Computed values

DFT (PBEsol) predicts that RhPt2Sn (P4/mmm) (remark: without LO-TO splitting) has a highest zone-center phonon of 203 cm⁻¹.